Calculated properties

Nb<sub>2</sub>LuLaO<sub>8</sub> (Cm) (+2% biaxial (001) strain at constant perpendicular cell length) was studied in DFT (r2SCAN), where its mean distance to the nearest neighbour equals 2.008 Å, its shortest distance from O to its first shell of neighbours equals 1.818 Å and its longest distance from O to its first shell of neighbours equals 2.403 Å.
Within DFT (r2SCAN), ZnP<sub>2</sub> (Pna2<sub>1</sub>) (at the lattice parameters of HgP<sub>2</sub>) is found to have a mean distance to the nearest neighbour of 2.313 Å and a mean distance from the Zn site to its 4 nearest neighbours of 2.530 Å.
Hg3SSeTe (Cm) (on the lattice of Cd3SSeTe) was studied in DFT (r2SCAN), where its mean distance to the nearest neighbour equals 2.617 Å and its mean distance from the Hg site to its 4 nearest neighbours equals 2.682 Å.
Within DFT (r2SCAN), V<sub>2</sub>CPb (P6<sub>3</sub>/mmc) (at the lattice parameters of V<sub>2</sub>CSn) is found to have a mean distance to the nearest neighbour of 2.245 Å and a mean distance from the Pb site to its 12 nearest neighbours of 3.008 Å.